formula & symmetry & case & method & result \\
\hline
(101)-oriented WV8 surface & I4/mmm & 8.5 Å film & PBEsol & specific surface energy 2.95 J/m^2 \\
Co4Rh2Ir & C2/m & - & r²SCAN & electronic density of states near the Fermi level (within about 0.2 eV) 1.004 states/eV per atom; spin polarization near the Fermi level -56.40 %; largest atomic spin magnetic moment 2.054 μ_B \\
ordered MgS0.5Te0.5 & R3m & point defect V_Mg^{0} (next to 3 S and 1 Te), 64-atom cell & r²SCAN & mean outward NN displacement Δr around the defect 0.158 Å; maximum host-atom displacement 0.326 Å \\
Fe2LaSi & R3m & point defect Si_Fe^{0} (site 1 of 2), 32-atom cell & r²SCAN & electronic density of states near the Fermi level (within about 0.4 eV) 0.707 states/eV per atom; spin polarization near the Fermi level -27.10 %; largest atomic spin magnetic moment 2.592 μ_B \\